DFT results

Task: estimate the r²SCAN+U result for barium strontium chromium fluoride (BaSr₂CrF₈) [P1̄, No. 2].
Answer: formation energy -3.80 eV/atom